First-principles data

GeSi2O6 (space group C2) (under biaxial strain of -2% in the (001) plane) was studied in rigid-ion Morse (force field), where its volume equals 13.2 Å³/atom.
Within rVV10, VMoS4 (space group C2/m) is found to have a density of states within about 0.2 eV of the Fermi level of 0.565 states/eV per atom.
Within PBEsol+D3, ordered Sn0.5Si0.5C (space group R3m) (under biaxial strain of +2.4% in the (0001) plane) is found to have an energy relative to the unstrained cell of 18.34 meV/atom and a mean in-plane stress, positive in tension of 8.883 GPa.
MgYLuO4 (space group I4mm) was studied in PBEsol, where its volume equals 11.5 Å³/atom.
Within PBE, BaSnO2S (space group P4/mmm) (at 3 GPa) (remark: doubtful) is found to have a density of states within about 0.2 eV of the Fermi level of 0.075 states/eV per atom.
Within MACE-MPA-0 (machine-learned potential), SnWO5 (space group Pmc21) (under biaxial strain of -0.8% in the (100) plane) (remark: doubtful: it relaxed to a cell whose proportions differ from the given one's by over 8%) is found to have a mean in-plane stress, positive in tension of -0.395 GPa.
Within PBE, ZrSi2N4 (space group Pm) (-1.2% strain applied along the [010] axis) is found to have a lattice constant a of 7.872 Å, a lattice constant b of 3.050 Å, a lattice constant c of 7.877 Å, a density of 3.910 g/cm³, a mean distance to the nearest neighbour of 1.800 Å and a shortest distance from Zr to its first shell of neighbours of 1.952 Å.
ordered Ga0.5Al0.5N (space group Pmc21) (-2% strain applied along the [010] axis) was studied in r2SCAN, where its volume equals 10.8 Å³/atom.
BST50 (space group Pmm2) (+2.25% strain applied along the [100] axis) was studied in rigid-ion Morse (force field) (remark: doubtful), where its energy relative to the unstrained cell equals 2.680 meV/atom and its uniaxial stress, positive in tension equals 3.003 GPa.
HfZrSi2O8 (space group I-4m2) (under biaxial strain of -1% in the (110) plane) was studied in PBE, where its volume equals 11.0 Å³/atom.
Within PBE, Co7Sn4 (space group P-6m2) is found to have a net magnetic moment of 0.47 μB/atom.
Within PBEsol, In2Ga3AlAs6 (space group Cm) (-1% strain applied along the [100] axis) is found to have a longest distance from As to its first shell of neighbours of 2.613 Å and a mean transverse strain of 0.232 %.
Within PBEsol, beta-InGaO3 is found to have a formation energy of -1.82 eV/atom.
RuCoTiSi6 (space group I4mm) was studied in PET-OMat-S (machine-learned potential), where its formation energy equals -0.34 eV/atom.
A two-dimensional (2D) nanosheet of indium monotelluride was studied in optB88-vdW (remark: without LO-TO splitting), where its highest zone-center phonon frequency equals 194 cm-1.
Within SCAN, ordered GaTe0.5Se0.5 (space group P-6m2) (remark: doubtful: it includes the strain energy of another functional's geometry) is found to have a formation energy of -0.45 eV/atom.